Calculated properties

Compound & Case & Functional & Net spin population on the first reactant's atoms \\
\hline
reactant-side complex on the gas-phase abstraction pathway from CoH(PF₃)₄ + Cl to Co(PF₃)₄ + HCl & doublet & ωB97X-D3(BJ) & 0.83 \\
transition state of the gas-phase abstraction Pt(CH3)2(cod) + O → Pt(CH2)(CH3)(cod) + OH & triplet path; cod: 1,5-cyclooctadiene & ωB97X-D3(BJ) & 0.98 \\